First-principles data

| Compound | Symmetry | Method | Os-site bond length averaged over the 13 nearest neighbours [Å] |
|---|---|---|---|
| MnOsSi₂ | P2₁, No. 4 | DFT-r2SCAN | 2.698 |